[mBEEF] CdPbO3 (R-3): mean electron effective mass = 0.12 electron masses